## Ti<sub>4</sub>SnC<sub>2</sub> [R-3m]
DFT-r2SCAN results
occupied C 2p band center relative to the Fermi level: -3.61 eV